Calculated properties

thermal atomic layer deposition of iridium from [Ir(C2H4)2(acac)] and O3 on the Ir(211) surface, doses: 10 Pa for 2 s then 100 Pa for 10 s, with 5 s purges, acac: acetylacetonate
functional: a mean-field microkinetic model on r²SCAN+rVV10//rev-vdW-DF2 (worse than guessing on published processes)
remark: this model missed its lab check; every site acts as a step edge in the model; the model has no sink for the precursor's carbon, so any that stays limits growth; crowding rests on a rough rule; no growth of Ir, with solid IrO2 favoured; that may be false, as this functional puts deposition too far uphill
net Ir GPC at 100 °C: 0.00 atoms/nm²